DFT results

[DFT-r2SCAN] (001) KZrF5 surface in Immm, 9.1 Å slab: surface energy γ = 0.17 J/m2